{"compound": "rhombohedral VGaO₂ (vanadium gallium oxide)", "space_group": "R3̄m", "system": "(112̄0) surface, 6.9 Å thick layer", "method": "r²SCAN", "average nearest-neighbour interatomic distance [Å]": 1.937, "vertical distance between the film's topmost and bottommost nuclei [Å]": 5.734, "shortest nearest-neighbor distance [Å]": 1.838}
{"compound": "orthorhombic Sn₂Te₃ (tin telluride)", "space_group": "Pnma", "system": "free-standing 2D crystal, 1-layer", "method": "HSE06", "ionization potential [eV]": 5.29}
{"compound": "triclinic As2 O1 S2", "space_group": "P1", "system": "free-standing 2D crystal, 1-layer", "method": "rVV10", "directionally averaged hole effective mass (harmonic mean) [m_e]": 1.428}
{"compound": "tetragonal W-Pt-Ni compound W₆PtNi", "space_group": "P4/mmm", "system": "Ni_Pt⁰, simulation box of 32 atoms", "method": "HSE06", "DOS near EF (about ±0.4 eV) [states/eV per atom]": 0.625}
{"compound": "monoclinic ordered In₀.₆₂₅Ga₀.₃₇₅Te₀.₅Se₀.₅", "space_group": "Cm", "system": "free-standing 2D crystal, 1-layer", "method": "LDA", "electron effective mass m* [m_e]": 0.32}
{"compound": "tetragonal ordered Ta₀.₅Nb₀.₅Mo", "space_group": "P4/mmm", "system": "W_Ta, 1 of 8 replaced", "method": "r²SCAN+SOC", "substitution energy E_sub [eV]": 0.25}
{"compound": "purple plague (AuAl₂)", "space_group": "Fm3̄m", "system": "Ta_Al, 1 of 32 replaced", "method": "HSE06", "remark": "doubtful", "substitution energy E_sub [eV]": 1.84}
{"compound": "Ni4Cu", "space_group": "I4/m", "method": "HSE12s", "remark": "doubtful: the cells may be in different spin or electronic states, so their differences needn't come from the stated change", "DOS near EF (about ±0.2 eV) [states/eV per atom]": 0.254, "electron spin polarization in an energy window around EF [%]": -22.09, "largest atomic spin magnetic moment [μ_B]": 0.984}
{"compound": "B20 NiSi", "space_group": "P213", "system": "(001) surface, 8.9 Å film", "method": "r²SCAN", "DOS near EF (about ±0.2 eV) [states/eV per atom]": 0.280}
{"compound": "rhombohedral BaHf₄S₈ (barium hafnium sulfide)", "space_group": "R3̄m", "method": "HISS", "DOS near EF (about ±0.4 eV) [states/eV per atom]": 0.284}
{"compound": "HfZr4MoN6", "space_group": "P3m1", "system": "W substituting for Zr (site 1 of 4), 1 in 16", "method": "HISS", "DOS near EF (about ±0.4 eV) [states/eV per atom]": 0.205}
{"compound": "ordered Hf₀.₅Ti₀.₅S₀.₅Se₁.₅", "system": "free-standing 2D crystal", "method": "r²SCAN+D3(BJ)-ATM", "calculated largest gap near EF [eV]": 0.260, "calculated gap between the highest occupied and lowest unoccupied levels [eV]": 0.260}
{"compound": "NiCuAl3", "space_group": "R3m", "method": "r²SCAN+rVV10", "DOS near EF (about ±0.4 eV) [states/eV per atom]": 0.350}
{"compound": "orthorhombic CuGeO3", "space_group": "Pmma", "method": "r²SCAN+rVV10", "remark": "doubtful: it includes the strain energy of another functional's geometry", "ΔEf [eV/atom]": -1.40}
{"compound": "In2Ga4N5As", "space_group": "P3", "system": "neutral In vacancy (4-fold site), 36-atom cell, from the pure elements", "method": "MS0", "remark": "doubtful: it includes the strain energy of another functional's geometry", "E_f [eV]": 5.18}
{"compound": "monoclinic N2 S1 Se1 Sr5", "space_group": "Cm", "method": "GLLB-SC", "calculated band gap [eV]": 2.47}
{"compound": "monoclinic Cl7 F1 Ge2 Sn1", "space_group": "Cm", "method": "r²SCAN+rVV10", "nearest-neighbor distance averaged over F atoms [Å]": 2.068, "nearest-neighbor distance averaged over Cl atoms [Å]": 2.388}
{"compound": "tetragonal Rh-Co compound RhCo", "space_group": "P4/mmm", "system": "(101) surface, 10.5 Å thick layer", "method": "HSE06", "remark": "doubtful: the run may have ended in a false, metastable or unconverged electronic or spin state", "DOS near EF (about ±0.2 eV) [states/eV per atom]": 0.449, "electron spin polarization in an energy window around EF [%]": -42.95, "largest atomic spin magnetic moment [μ_B]": 2.447}
{"compound": "hexagonal La₅Pb₃S (lanthanum lead sulfide)", "space_group": "P6₃/mcm", "system": "Sb_Pb, 1 of 12 replaced", "method": "r²SCAN", "cell length a [Å]": 9.662, "cell parameter along the c axis [Å]": 7.124, "avg. dopant–NN distance (13 neighbors) [Å]": 3.710, "relative change in volume per atom [%]": -0.521}
{"compound": "Sr2NiF6", "space_group": "P-3m1", "method": "HSE06", "ΔEf [eV/atom]": -3.47}
{"compound": "CuNiO2", "system": "(100) film, about 7 Å thick (on the ordered crystal's own axes)", "method": "BEEF-vdW", "work function [eV]": 5.15}
{"compound": "tetragonal Nb-Sn compound NbSn₂", "space_group": "I4/mcm", "method": "r²SCAN", "bulk modulus B0 [GPa]": 103}
{"compound": "triclinic Cr₃Se₄ (chromium selenide)", "space_group": "P1̄", "system": "Ti_Cr (site 1 of 2), 1 of 12 replaced", "method": "HSEsol", "total spin moment ms of the cell [μ_B]": 2, "largest atomic spin magnetic moment [μ_B]": 3.454}
{"compound": "tetragonal Cd4 Fe1 O1 Se4", "space_group": "I4̄", "method": "HSE06", "net spin moment [μB/atom]": 0.40}
{"compound": "monoclinic HfTa₂Nb₂C₅ (hafnium tantalum niobium carbide)", "space_group": "C2/m", "method": "HSE06", "DOS near EF (about ±0.4 eV) [states/eV per atom]": 0.258}
{"compound": "tetragonal Fe-Rh-Ga compound FeRh₅Ga₄", "space_group": "P4/mmm", "system": "(110) surface, 4.2 Å thick layer", "method": "HSEsol", "remark": "doubtful: it includes the strain energy of another functional's geometry", "specific surface energy [J/m2]": 1.99}
{"compound": "hexagonal Mo3 Nb1 S4 Se4", "space_group": "P6̄m2", "system": "V_Se⁰ (next to 3 Mo), simulation box of 36 atoms", "method": "GFN1-xTB (tight binding)", "remark": "doubtful: it relaxed to a cell whose proportions differ from the given one's by over 8%", "DOS near EF (about ±0.4 eV) [states/eV per atom]": 0.380}
{"compound": "Hf3Zr4TiN8", "space_group": "P3m1", "method": "r²SCAN", "cell length a [Å]": 3.142, "cell parameter along the c axis [Å]": 21.69}
{"compound": "tetragonal Sc-Cu-Ga compound Sc₂CuGa₂", "space_group": "P4/mbm", "system": "(100) surface, 12.9 Å thick layer", "method": "PET-OMat-S (machine-learned potential)", "specific surface energy [J/m2]": 1.38}
{"compound": "tetragonal TaV₂W₂Si₁₀ (tantalum vanadium tungsten silicide)", "space_group": "I4/mmm", "method": "PET-MAD-S 1.6 (machine-learned potential)", "Voigt–Reuss–Hill shear modulus [GPa]": 166.3, "E_VRH [GPa]": 385.1, "second-order elastic constant C11 [GPa]": 329.1, "second-order elastic constant C12 [GPa]": 136.3, "second-order elastic constant C13 [GPa]": 78.94, "second-order elastic constant C33 [GPa]": 444.2}
{"compound": "AlSBr", "space_group": "C2/m", "method": "r²SCAN+D3(BJ)", "calculated largest gap near EF [eV]": 3.715, "calculated gap between the highest occupied and lowest unoccupied levels [eV]": 3.715}
{"compound": "monoclinic ordered CaIrGa₀.₅Al₀.₅", "space_group": "C2/c", "system": "Au_Ir, 1 of 8 replaced", "method": "PBEsol", "remark": "doubtful", "substitution energy E_sub [eV]": -0.33}